LAK on r²SCAN geometries predicts that the metal atom (of those within 4 Å) whose 1s level changes most at interstitial H (charge +1) in low-density a-InGaZnO4 model with ρ = 5.53 g·cm⁻³ (remark: such values missed their lab check; a learned potential made the glass; some sites include a lasting rearrangement of the glass) has a gallium-71 quadrupolar coupling magnitude C_Q averaged across 12 sites where the atom is gallium of 18.5 MHz, an absolute ⁷¹Ga C_Q (lowest of 12 sites where that metal is Ga) of 8.9 MHz, a greatest absolute value of e²qQ/h (C_Q) for ⁷¹Ga among 12 such sites occupied by gallium of 29.3 MHz, a 1σ spread in the absolute ⁷¹Ga quadrupole coupling constant C_Q across 12 sites where the atom is Ga of 5.2 MHz, a mean magnitude of the ⁷¹Ga quadrupole coupling constant C_Q over the 9 sites bonded to 4 O of 17.5 MHz and a mean magnitude of the ⁷¹Ga quadrupole coupling constant C_Q over the 3 sites bonded to 5 O of 21.7 MHz.

LAK on r²SCAN geometries predicts that the metal atom (of those within 4 Å) whose 1s level changes most at an O vacancy (charge +2) in amorphous multicomponent oxide with In, Ga and Zn cations in a mole ratio of 1:2:1 (remark: such values missed their lab check; a learned potential made the glass; some sites aren't minima in HSE06; some sites include a lasting rearrangement of the glass) has a gallium-71 quadrupolar coupling magnitude C_Q averaged across 16 sites where the atom is gallium of 29.0 MHz, an absolute ⁷¹Ga C_Q (lowest of 16 sites where that metal is Ga) of 9.5 MHz, a greatest absolute value of e²qQ/h (C_Q) for ⁷¹Ga among 16 such sites occupied by gallium of 55.1 MHz, a 1σ spread in the absolute ⁷¹Ga quadrupole coupling constant C_Q across 16 sites where the atom is Ga of 13.4 MHz, a mean magnitude of the ⁷¹Ga quadrupole coupling constant C_Q over the 12 sites bonded to 4 O of 28.6 MHz and a mean magnitude of the ⁷¹Ga quadrupole coupling constant C_Q over the 3 sites bonded to 5 O of 21.9 MHz.

r2SCAN predicts that the nearest metal to an H on metal at an O vacancy holding two H (charge 0) in a-GaZnO (Ga:Zn = 1:2) (remark: such values missed their lab check; a learned potential made the glass; some sites include a lasting rearrangement of the glass) has a greatest absolute value of e²qQ/h (C_Q) for ⁷¹Ga among 7 such sites occupied by gallium of 20.7 MHz and a 1σ spread in the absolute ⁷¹Ga quadrupole coupling constant C_Q across 7 sites where the atom is Ga of 3.8 MHz.

r2SCAN gives the nearest metal to an H on metal at interstitial H (charge -1) in a-InGaO (In:Ga = 2:1) (remark: such values missed their lab check; a learned potential made the glass; some sites aren't minima in HSE06; some sites include a lasting rearrangement of the glass; most sites probably have a lower form) a gallium-71 quadrupolar coupling magnitude C_Q averaged across 11 sites where the atom is gallium of 17.0 MHz, an absolute ⁷¹Ga C_Q (lowest of 11 sites where that metal is Ga) of 7.4 MHz, a greatest absolute value of e²qQ/h (C_Q) for ⁷¹Ga among 11 such sites occupied by gallium of 29.1 MHz, a 1σ spread in the absolute ⁷¹Ga quadrupole coupling constant C_Q across 11 sites where the atom is Ga of 7.7 MHz, a ⁷¹Ga mean absolute C_Q over 5 sites bonded to 3 O and 1 H of 21.2 MHz and a ⁷¹Ga mean absolute C_Q over 5 sites bonded to 4 O and 1 H of 13.9 MHz.